| crystal | system | method | remark | result |
|---|---|---|---|---|
| the gas-phase ligand exchange AlH(CH3)2 + Al(C2H5)3 → AlH(C2H5)(CH3) + Al(C2H5)2(CH3) | - | ωB97M-V//ωB97X-D3(BJ) | not checked against measurements | ΔH_r(T = 298 K) -0.1 kJ mol⁻¹; molar Gibbs energy change on reaction at 100 °C and a pressure of 1 bar -7.1 kJ mol⁻¹; molar Gibbs energy change on reaction at 200 °C and a pressure of 1 bar -9.2 kJ mol⁻¹; molar Gibbs energy change on reaction at 300 °C and a pressure of 1 bar -11.3 kJ mol⁻¹; molar Gibbs energy change on reaction at 400 °C and a pressure of 1 bar -13.4 kJ mol⁻¹ |
| gas-phase abstraction Rh(acac)(cod) + H → Rh(cyclo[CH2CH2CHCHCH2CHCHCH])(acac) + H2 | acac: acetylacetonate, cod: 1,5-cyclooctadiene | PBE0-D3(BJ)//ωB97X-D3(BJ) | the same calculation in ωB97M-V missed its lab check on transition metals' reaction enthalpies | ΔH_r(T = 298 K) -57.4 kJ mol⁻¹ |
| gas-phase reaction V(OtBu)4 + H2O → V(OH)(OtBu)3 + tBuOH | - | r2SCAN-D4//PBE0-D3(BJ) | not checked against measurements | 298 K reaction enthalpy 20.7 kJ mol⁻¹ |
| gas-phase reaction Al(CH3CH(CH2)CH3)I2 → Al(CH3)I2 + CH3CHCH2 | - | r2SCAN+rVV10//PBE0-D3(BJ) | not checked against measurements | ΔH_r(T = 298 K) 84.0 kJ mol⁻¹ |
| gas-phase reaction Te(OMe)2 + NH3 → Te(NH2)(OMe) + MeOH | - | ωB97M-V//PBE0-D3(BJ) | not checked against measurements | 298 K reaction enthalpy 5.2 kJ mol⁻¹; Gibbs free energy of reaction at 298 K and 1 bar -1 kJ mol⁻¹; Gibbs free energy of reaction at 500 K and 1 bar -6 kJ mol⁻¹; Gibbs free energy of reaction at 700 K and 1 bar -11 kJ mol⁻¹ |
| gas-phase reaction Sc(N(CH3)2)3 → ScH(N(CH3)2)2 + CH3NCH2 | - | rev-vdW-DF2//PBE0-D3(BJ) | not checked against measurements | ΔH_r(T = 298 K) 185.5 kJ mol⁻¹ |
| gas-phase reaction cyclo[C(CH3)CH2CH2CH2CH] → cyclo[C(CH3)CHCH2CH2CH] + H | - | optB88-vdW//PBE0-D3(BJ) | not checked against measurements | ΔH_r(T = 298 K) 342.0 kJ mol⁻¹ |
| gas-phase oxidative addition NbCp(CO)3 + HCl → NbHCpCl(CO)3 | - | r2SCAN-D4//ωB97X-D3(BJ) | the same calculation in ωB97M-V missed its lab check on transition metals' reaction enthalpies | ΔH_r(T = 298 K) -153.1 kJ mol⁻¹ |
| gas-phase reaction VF4 + NH3 → VF3(NH2) + HF | - | ωB97M-V//PBE0-D3(BJ) | not checked against measurements | 298 K reaction enthalpy 45.4 kJ mol⁻¹; Gibbs free energy of reaction at 298 K and 1 bar 44 kJ mol⁻¹; Gibbs free energy of reaction at 500 K and 1 bar 43 kJ mol⁻¹; Gibbs free energy of reaction at 700 K and 1 bar 40 kJ mol⁻¹ |
| the gas-phase reaction BH2(NEtMe) → BH3 + MeN=CHMe | - | PBE0-D3(BJ) | not checked against measurements | 298 K reaction enthalpy 249.6 kJ mol⁻¹; ΔS_rxn at 298 K and 1 bar 151 J/(mol K) |
| the gas-phase reaction SiHF3 → SiF3 + H | - | PBE0-D3(BJ) | not checked against measurements | ΔH_r(T = 298 K) 398.0 kJ mol⁻¹; ΔS_rxn (298 K, 1 bar) 120 J/(mol K) |
| the gas-phase reaction cyclo[CH(SiI3)CHCHCHCH] → cyclo[CHCHCHCHCHI] + SiI2 | - | CCSD(T)//PBE0-D3(BJ) | not checked against measurements | ΔH_r(T = 298 K) 275.6 kJ mol⁻¹ |